Simulation summary

InGaZnO<sub>4</sub> with an amorphous structure, In atom (neighbours O at 2.04, 2.12, 2.12, 2.14 and 2.29 Å; nearest metal Zn at 2.97 Å; 4.86 Å from the defect) at an O vacancy (charge +1; the missing O was bonded to 3 In and 1 Ga; nearest metals In at 2.1 Å, In at 2.3 Å, Ga at 2.3 Å, In at 2.5 Å and Ga at 3.4 Å) by LAK on r2SCAN geometries (remark: a learned potential made the glass; it may ionize in a larger cell; this form is never the stable one in HSE06) => s-channel spin population in the atom's projector augmented-wave sphere 0.006 electrons, n<sub>p</sub>↑ − n<sub>p</sub>↓ within the atomic PAW sphere 0.001 electrons, local d spin magnetization in the PAW sphere 0.000 electrons